Computed values

According to PBEsol ΔSCF on r²SCAN+rVV10 geometries, a surface Hf atom (bonded to 4 O and 2 F, and to F of the adsorbate; 1.5 Å below the adsorbate-free surface's top heavy atom) beside reacted NF3 (split into NO (with O from the slab, with no bond to the surface) and 3 × F (on Hf)) on fluorinated monoclinic HfO2(001) surface with 7.6 bridging F atoms per nm² (0.95 nm⁻² coverage) (remark: its lab check passed, but had no case like this; one of several forms of this termination; the surface is metastable, as it has a lower form; its calibration, in a metal, may not carry over; other products may be lower; less sure for a transition metal in a compound) has a binding energy Eb of the hafnium 4f7/2 level with respect to the vacuum level of the surface without adsorbates (calibrated to one measured line) of 23.10 eV.